DFT results

Zr2MoCu in P4/mmm, (110) surface, 4.7 Å film / DFT (LDA) / average DOS within approximately ±0.2 eV of the Fermi level 0.849 states/eV per atom
trigonal LaAlSi₂ in P3̄m1, (112̄0) facet, 4.2 Å film / DFT-HSE06 / average DOS within approximately ±0.2 eV of the Fermi level 0.318 states/eV per atom
orthorhombic Pd₃Ge in Pnma, (010) facet, 7.8 Å film / DFT-HSE06 / average DOS within approximately ±0.2 eV of the Fermi level 0.330 states/eV per atom
orthorhombic TaNb₂Si₆ in C222, (001) facet, 13.1 Å film / WC / average DOS within approximately ±0.2 eV of the Fermi level 0.614 states/eV per atom
cubic VRh₃ in Pm3̄m, (311) facet, 5.7 Å film / DFT-r2SCAN / average DOS within approximately ±0.2 eV of the Fermi level 1.023 states/eV per atom
La3CrAl3Ge2 in P-62m, (10-10) surface, 18.6 Å film / rMS-RPBEl / average DOS within approximately ±0.2 eV of the Fermi level 0.364 states/eV per atom / spin polarization P close to the Fermi level -13.14 % / largest local spin magnetic moment μ_spin 3.421 μB
tetragonal MgRh₂Al in P4/mmm, (110) facet, 6.4 Å film / DFT-r2SCAN (remark: doubtful) / average DOS within approximately ±0.2 eV of the Fermi level 0.556 states/eV per atom
tetragonal Mn₃Ni₂ in P4/mmm, (110) facet, 7.8 Å film / AM05 / average DOS within approximately ±0.2 eV of the Fermi level 0.761 states/eV per atom / largest local spin magnetic moment μ_spin 4.211 μB
monoclinic Mg₃PdZn in C2/m / MS-B86bl / average DOS within approximately ±0.2 eV of the Fermi level 0.292 states/eV per atom
orthorhombic ScNiSi₃ in Cmmm, (100) facet, 7.6 Å film / DFT-r2SCAN / average DOS within approximately ±0.2 eV of the Fermi level 0.442 states/eV per atom
cubic Y₂ZnIn in Fm3̄m, (110) facet, 10.3 Å film / TM (remark: doubtful) / average DOS within approximately ±0.2 eV of the Fermi level 0.938 states/eV per atom
rhombohedral Nb₃W₂Mo₂ in R3̄m / r2SCAN+SOC / average DOS within approximately ±0.2 eV of the Fermi level 0.525 states/eV per atom
orthorhombic TaNb₅Mo₆ in Immm, (001) facet, 20.3 Å film / DFT-PBEsol / average DOS within approximately ±0.2 eV of the Fermi level 0.724 states/eV per atom
tetragonal BaGaSbF in P4/nmm, (100) facet, 4.8 Å film / DFT-PBEsol (remark: doubtful) / average DOS within approximately ±0.2 eV of the Fermi level 0.624 states/eV per atom
orthorhombic YSc₂Cu in Cmcm, (110) facet, 12.7 Å film / DFT-r2SCAN / average DOS within approximately ±0.2 eV of the Fermi level 1.126 states/eV per atom
PrAgSb2 in P4/nmm, (101) surface, 4.0 Å film / DFT-PBEsol (remark: doubtful) / average DOS within approximately ±0.2 eV of the Fermi level 2.160 states/eV per atom
hexagonal NiCu in P6₃/mmc / DFT (LDA) / average DOS within approximately ±0.2 eV of the Fermi level 0.890 states/eV per atom / average band velocity magnitude at EF 3.210 10⁵ m/s
monoclinic CoNi₂Sn₄ in C2/m, (110) facet, 7.6 Å film / DFT-r2SCAN / average DOS within approximately ±0.2 eV of the Fermi level 0.718 states/eV per atom
Mn2FeGa in Fm-3m, (110) surface, 6.1 Å film / HSE12 / average DOS within approximately ±0.2 eV of the Fermi level 0.203 states/eV per atom / spin polarization P close to the Fermi level 25.65 % / largest local spin magnetic moment μ_spin 4.055 μB
Y5Cu4Ga in P4/mmm / DFT-PBEsol / average DOS within approximately ±0.2 eV of the Fermi level 0.609 states/eV per atom / G_VRH 37.86 GPa / VRH Young's modulus 97.54 GPa / elastic stiffness constant C11 119.4 GPa / elastic stiffness constant C12 54.63 GPa / elastic stiffness constant C13 56.32 GPa
hexagonal Ca₃Sn in P6₃/m, (101̄1) facet, 12.4 Å film / PBEsol+D3(BJ) / average DOS within approximately ±0.2 eV of the Fermi level 0.625 states/eV per atom
hexagonal LaIrZn in P6̄m2 / HSEsol / average DOS within approximately ±0.2 eV of the Fermi level 0.425 states/eV per atom / average band velocity magnitude at EF 4.680 10⁵ m/s
tetragonal Sr₄Zn in I4/m, (101) facet, 14.9 Å film / vdW-DF3-opt1 / average DOS within approximately ±0.2 eV of the Fermi level 1.336 states/eV per atom
cubic Ba₂As in Fm3̄m, (110) facet, 16.4 Å film / DFT-r2SCAN / average DOS within approximately ±0.2 eV of the Fermi level 0.744 states/eV per atom